First-principles data

r2SCAN on HSE06 geometries predicts that a complex of Li on the Ga site and a H interstitial (Li_Ga–H_i) in wurtzite GaN in #186 (charge +1, spin 1, about Cs symmetry, nucleus: Ga with 4 N at 1.93 to 1.95 Å, 1.95 Å from the atom with the most spin, mean of 2 alike, the higher in isotropic coupling's size of 2 such) (remark: the isotropic part lacks core polarization; in a test radical the isotropic part was over 25% off the all-electron value) has an isotropic ⁶⁹Ga hyperfine coupling a of -55.0 MHz and an axial ⁶⁹Ga hyperfine coupling b (A∥ = a + 2b) of 1.21 MHz.

PBEsol on HSE06 geometries gives Ti on the Ga site (TiGa) in zinc blende GaP in #216 (charge 0, spin 1/2, about D2 symmetry, nucleus: Ga with 4 P at 2.35 to 2.36 Å, 3.89 Å from the atom with the most spin, mean of 4 alike) (remark: another electronic state than HSE06's; the isotropic part lacks core polarization) an isotropic ⁶⁹Ga hyperfine coupling a of 115 MHz and an axial ⁶⁹Ga hyperfine coupling b (A∥ = a + 2b) of 2.61 MHz.

DFT-HSE06 predicts that Re on the Ga site (ReGa) in β-Ga2O3 (charge +1, spin 3/2, on the Ga site with 6 O at a mean 2.00 Å, about Cs symmetry, nucleus: Ga with 4 O at 1.82 to 1.85 Å, 3.39 Å from the atom with the most spin, mean of 2 alike) (remark: the isotropic part lacks core polarization) has an isotropic ⁶⁹Ga hyperfine coupling a of 15.5 MHz and an axial ⁶⁹Ga hyperfine coupling b (A∥ = a + 2b) of 1.16 MHz.

DD-PBE0 on HSE06 geometries predicts that a complex of a Ga antisite on the As site and Si on the As site (GaAs–SiAs) in zinc blende GaAs (charge 0, spin 1/2, about C1 symmetry, nucleus: Ga with 1 Ga at 2.39 Å and 3 As at 2.43 to 2.49 Å, 2.39 Å from the atom with the most spin) (remark: sensitive to the k-mesh; rough, as it's sensitive to the k-mesh; the isotropic part lacks core polarization) has an isotropic ⁶⁹Ga hyperfine coupling a of -51.3 MHz and an axial ⁶⁹Ga hyperfine coupling b (A∥ = a + 2b) of -0.67 MHz.